4H-SiC, Ti-vacancy pair (Ti(Si)–Va(Si)), 4H polytype, charge -3, spin 1/2, on the hexagonal site of Si and the quasi-cubic site of Si, about C1 symmetry by r2SCAN on HSE06 geometries -> net spin on all the C atoms 0.96 electrons, net spin on all the Si atoms 0.03 electrons, net spin on all the Ti atoms 0.01 electrons
alpha-quartz SiO2 [P3221], C on Si's site next to Ge on Si's site, charge -1, spin 1/2, about C1 symmetry by r2SCAN on HSE06 geometries (remark: this charge is never the stable one) -> net spin on all the C atoms 0.00 electrons, net spin on all the Ge atoms 0.46 electrons, net spin on all the O atoms 0.53 electrons, net spin on all the Si atoms 0.02 electrons